Crystal, Space group, Functional, ε′(633 nm), "Optical dielectric constant (imaginary part, 633 nm)"
Y3SiTe2, C2/c, r²SCAN+rVV10, 7.1, 7.4
Ca₂AgGeSi₂, "Fmmm, #69", DFT-r2SCAN, 16, 12
Ca₂Au₁₅In₂, "R3̄m, #166", DFT-r2SCAN, -10, 12
MgV2Rh9, P4/mmm, DFT-r2SCAN, -21, 55